LaPdInGa2 [No. 44]; DFT (r2SCAN); calculated energy band gap: 0.00 eV
Y3Ru2Zn4 [C2/m], +3% biaxial strain in the (001) plane; HSEsol; calculated energy band gap: 0.00 eV
D022 TaPd3 [No. 139], +0.8% [100] uniaxial strain; WC; calculated energy band gap: 0.00 eV
Ta5Al2C3 [No. 166]; MS-PBEl; calculated energy band gap: 0.00 eV
KSrSb [No. 129]; hybrid DFT (HSE06); calculated energy band gap: 1.79 eV
Ba2CuFeO3S [No. 129], (100) biaxial strain, ε = -2.4%; DFT (PBEsol); calculated energy band gap: 0.00 eV
corundum-type diindium trioxide [No. 167]; r2SCAN0; calculated energy band gap: 3.88 eV; vs experiment: band gap 3.0 eV (corundum type, approximate)
BiAs7S12 [No. 6], (010) biaxial strain, ε = -0.8%; B3PW91; calculated energy band gap: 2.03 eV
RbAgC2 [No. 131]; DD-PBE0; calculated energy band gap: 4.50 eV
Si6H22N2O6P2 [P21/c]; GW (G0W0@r2SCAN); calculated energy band gap: 6.48 eV
Sc2Al3SiGe [P-1], P-1 order with 0% unlike pairs; hybrid DFT (HSE06); calculated energy band gap: 0.00 eV
Sn5Si8C [No. 160]; r2SCAN+rVV10; calculated energy band gap: 0.00 eV
La2HfRh4Ge3 [No. 115], (100) biaxial strain, ε = +1%; r2SCAN-L; calculated energy band gap: 0.00 eV
SrAg2SiTe3Se [No. 1]; hybrid DFT (HSE06); calculated energy band gap: 0.73 eV
ScInCS [P2/m]; hybrid DFT (HSE06); calculated energy band gap: 0.00 eV
FeIr3 [No. 221]; PBEsol+SOC; calculated energy band gap: 0.00 eV